Computed values

Q: What does r2SCAN+rVV10 give for the reaction Si3H8(g) → SiH(SiH3)2* + H* (dissociative adsorption) at two neighbouring rebonded atoms at a step's foot (bare Si and bare Si) on clean Si(001)-(2×1) terraces separated by rebonded SB steps (4.73 nm² simulation cell) (remark: this method missed its lab check on barriers; other bonds change too; the steps were kept buckled, though a level form with spins is lower in some methods)?
A: The activation energy from the adsorbed state is 0.15 eV, the ΔE‡ measured from the infinitely separated reactants is -0.71 eV and the overall kinetic barrier (largest cumulative energy climb between any state and a later one) is 0.15 eV.

Q: What does r2SCAN+rVV10 give for the etch step *NbF3 + *F → NbF4(g) (the Nb is an adatom, and takes F from the terrace) on Nb(110) with 7.3 F per nm² on its terrace (1.23 nm² cell) (remark: not checked against measurements; the saddle may be that of another motion)?
A: The energy barrier is 0.39 eV and the activation energy of the reverse reaction, measured from the adsorbed products is 0.44 eV.

Q: What does ωB97M-V//r2SCAN+rVV10 give for the reaction O-H* + O-SiH2(NEt2)* → (O)2SiH2* + HNEt2 (later ligand exchange; following O-H* + SiH2(NEt2)2 → O-SiH2(NEt2)* + HNEt2; the grafted Si is bonded to one O of the surface) on amorphous InGaZnO4 with a surface OH concentration of 6.9 per nm² (1.16 nm² simulation cell) (remark: r2SCAN+rVV10 missed its lab check on barriers; may be largely strain; one patch of a glass that a learned potential made)?
A: The activation energy E_a is 0.87 eV, the reverse reaction barrier relative to the adsorbed product state is 0.15 eV and the overall energy barrier including desorption (largest rise from any state to a later one) is 1.65 eV.

Q: What does r2SCAN+rVV10 give for the reaction O-H* + O-ZnMe* → (O)2Zn* + CH4 (later ligand exchange; following O-H* + ZnMe2 → O-ZnMe* + CH4; the grafted Zn is bonded to one O of the surface) on amorphous SiO2 with 4.1 OH per nm² (1.45 nm² cell) (remark: this method missed its lab check on barriers; may be largely strain; one patch of a glass that a learned potential made)?
A: The activation energy E_a is 1.22 eV and the reverse reaction barrier relative to the adsorbed product state is 1.30 eV.

Task: estimate the rev-vdW-DF2//r2SCAN+rVV10 result for the reaction Si3H8 → SiH(SiH3)2* + H* on OH-terminated amorphous Al2O3 (7.2 OH nm⁻²) (1.11 nm² periodic slab model) (remark: r2SCAN+rVV10 missed its lab check on barriers; a higher saddle may lie on the way; includes a surface proton's move; one patch of a glass that a learned potential made; the slab has a lower form).
Answer: activation barrier from the adsorbed state 1.45 eV

Q: What does RPBE//r2SCAN+rVV10 give for the reaction SiH2(g) + CH3* → CH2(SiH3)* (insertion in a surface bond) at a surface Si atom on otherwise hydrogen-covered 4H-SiC(0001) (H* on an Si next to the site, 0.98 nm² cell) (remark: not checked against measurements)?
A: The activation energy from the adsorbed state is 0.83 eV and the E_a,rev is 2.71 eV.

Task: estimate the r2SCAN+rVV10 result for the reaction H* + H* → H2(g) (recombinative desorption; both atoms leave one Ge atom) with both atoms from the first of two neighbouring top atoms that aren't dimerised (GeH-H and GeH-H) on H-covered Si(001)-2×1, with its top three layers of Ge (2.36 nm² simulation cell) (remark: this method missed its lab check on barriers).
Answer: activation energy E_a 1.66 eV and reverse reaction barrier relative to the adsorbed product state 0.59 eV

Q: What does r2SCAN+rVV10 give for the reaction MoO2Cl2 → MoO2Cl* + Cl* (dissociative adsorption) on adsorbate-free β-Ga2O3(010) (1.37 nm² simulation cell) (remark: this method missed its lab check on barriers; no saddle was found; the barrier from the intact adsorbed state is unknown)?
A: The energy barrier measured from the start of the path is 0.00 eV.